DFT results

HSE12 predicts that α-strontium cyanamide (Pnma) has a calculated widest band gap in the vicinity of the Fermi level of 5.191 eV and a calculated E_LUMO − E_HOMO of 5.191 eV.
r2SCAN meta-GGA predicts that a V_In (q = 0) center (site 5 of 7) in triclinic GaIn7AsSb7 (P1) (48-atom host supercell) (remark: doubtful: the moment doesn't fit the electron count, so bands are partly filled on this k-mesh) has a total spin magnetic moment of the cell of 0.624 μ_B and a largest atomic spin magnetic moment of 0.060 μ_B.
r2SCAN meta-GGA predicts that an O_Cl center in PbFCl-type calcium hydride chloride (1 out of 16) has a substitution energy E_sub of 2.1 eV.
HSE06 hybrid DFT predicts that a (1 0 1)-oriented tetragonal La-Zn compound La3Zn2 surface (I4/mmm) (d_slab = 11.0 Å) has an electron work function of 3.1 eV.
DFT (PBEsol) predicts that tetragonal Pd-Ni-Ag compound Pd6NiAg (P4/mmm) has a density of states N(E) averaged over approximately EF ± 0.4 eV of 1.350 states/eV per atom, a spin polarization around the Fermi energy of -29.32 % and a largest atomic spin magnetic moment of 0.860 μ_B.
DFT (PBEsol) predicts that a V_Na (q = 0) center in hexagonal K-Na-Bi compound K2NaBi (P63/mmc) (32-atom host supercell) (remark: doubtful: the moment doesn't fit the electron count, so bands are partly filled on this k-mesh) has a total spin magnetic moment of the cell of 0.876 μ_B and a largest atomic spin magnetic moment of 0.166 μ_B.
SG4 gives a Ru_Al (q = 0) center (site 4 of 6) in tetragonal Ru-Ir-Cu-Al compound Ru3IrCu2Al6 (P4mm) (48-atom host supercell) a density of states N(E) averaged over approximately EF ± 0.4 eV of 0.502 states/eV per atom.
r2SCAN meta-GGA predicts that the (101) surface of Ta3WMo2 (P4/mmm) (12.1 Å film) has an electron work function of 3.8 eV.